Within PBE0-D3(BJ)//ωB97X-D3(BJ), the gas-phase dissociative ionization e⁻ + BOI → BI + O⁺ + 2 e⁻ (remark: not checked against measurements) is found to have a thermochemical threshold energy at 0 K of 22.33 eV. Within ωB97M-V//ωB97X-D3(BJ), the OH⁻ + Ta DEA channel of gaseous Ta(OH) (remark: not checked against measurements; includes a large, rough spin-orbit shift; an atom's spin-orbit lowering may be too small) is found to have a thermochemical threshold energy at 0 K of 2.97 eV. Within ωB97M-V//ωB97X-D3(BJ), ReOCl⁺ formation from gas-phase ReO2Cl (e⁻ + ReO2Cl → ReOCl⁺ + O + 2e⁻) (remark: not checked against measurements) is found to have a thermochemical threshold energy at 0 K of 15.69 eV. Within r2SCAN-D4//ωB97X-D3(BJ), the gas-phase ion-pair formation e⁻ + GePhCl3 → GeCl3⁻ + Ph⁺ + e⁻ (remark: not checked against measurements) is found to have a thermochemical threshold energy at 0 K of 7.93 eV. Within r2SCAN-D4//ωB97X-D3(BJ), the gas-phase ion-pair formation e⁻ + Ga(NHMe)3 → Ga(NHMe)2⁻ + NHMe⁺ (rearranged) + e⁻ (remark: not checked against measurements) is found to have a thermochemical threshold energy at 0 K of 7.91 eV. Within CCSD(T)//ωB97X-D3(BJ), the gas-phase dissociative ionization e⁻ + Si(OH)(OMe)2 → Si(OMe)2⁺ + OH + 2 e⁻ (remark: not checked against measurements) is found to have a thermochemical threshold energy at 0 K of 11.96 eV. Within PBE0-D3(BJ)//ωB97X-D3(BJ), the gas-phase dissociative electron attachment e⁻ + RuCpCl(CO) → RuCl(CO) + Cp⁻ (remark: not checked against measurements; a ground state's spin is unsure) is found to have a thermochemical threshold energy at 0 K of 2.18 eV. Within CCSD(T)//ωB97X-D3(BJ), the gas-phase dissociative ionization e⁻ + Hf(NEt2) → Hf + NEt2⁺ (rearranged) + 2 e⁻ (remark: not checked against measurements; an atom's spin-orbit lowering may be too small) is found to have a thermochemical threshold energy at 0 K of 9.11 eV.